Computed values

formula & symmetry & system & functional & surface energy σ [J m⁻²] \\
\hline
InNiSc(101) slab & Pmma & treated as non-magnetic & r2SCAN & 1.37 \\